Calculated properties

Pd2F5 (No. 20) by r2SCAN meta-GGA => calculated density 5.57 g cm⁻³, signed distance to the hull of all other phases (positive above) 32 meV per atom, energy of cohesion 3.22 eV per atom
AgYS2 (No. 109) by DFT (PBE) => calculated density 4.86 g cm⁻³, signed distance to the hull of all other phases (positive above) 29 meV per atom, energy of cohesion 4.54 eV per atom
LiPbF3 (No. 74) by DFT (PBE) => calculated density 7.04 g cm⁻³, signed distance to the hull of all other phases (positive above) 46 meV per atom, energy of cohesion 4.16 eV per atom
KHoS2 (No. 166) by r²SCAN+rVV10 => calculated density 4.43 g cm⁻³, signed distance to the hull of all other phases (positive above) -215 meV per atom
manganese monoarsenide (MnAs) (No. 129) by r2SCAN meta-GGA => calculated density 4.95 g cm⁻³, energy of cohesion 3.23 eV per atom, electronic DOS g(E_F) 0.193 per eV per atom; vs measured: MnAs (P63/mmc): density = 6.3 g/cm³
CaW7Ir2 (No. 123) by DFT (PBE) => calculated density 16.59 g cm⁻³, signed distance to the hull of all other phases (positive above) 114 meV per atom, energy of cohesion 7.56 eV per atom, electronic DOS g(E_F) 0.48 per eV per atom
K2CaCrCl6 (No. 2) by r²SCAN+rVV10 => calculated density 2.51 g cm⁻³, signed distance to the hull of all other phases (positive above) 10 meV per atom, energy of cohesion 3.79 eV per atom
YMgB6 (No. 65) by r2SCAN meta-GGA => calculated density 3.56 g cm⁻³, signed distance to the hull of all other phases (positive above) 149 meV per atom, energy of cohesion 5.70 eV per atom, electronic DOS g(E_F) 0.14 per eV per atom
YInSe2 (R-3m) by r²SCAN+rVV10 => calculated density 5.36 g cm⁻³, signed distance to the hull of all other phases (positive above) 33 meV per atom, energy of cohesion 4.60 eV per atom
Rb3NiF5 (No. 123) by r²SCAN+U => calculated density 4.26 g cm⁻³, signed distance to the hull of all other phases (positive above) 2 meV per atom
EuSiF6 (No. 132) by r²SCAN+rVV10 => calculated density 4.92 g cm⁻³, signed distance to the hull of all other phases (positive above) 38 meV per atom, energy of cohesion 5.33 eV per atom
LiLaP2 (No. 11) by r2SCAN meta-GGA => calculated density 4.25 g cm⁻³, signed distance to the hull of all other phases (positive above) 37 meV per atom, energy of cohesion 4.25 eV per atom, electronic DOS g(E_F) 0.08 per eV per atom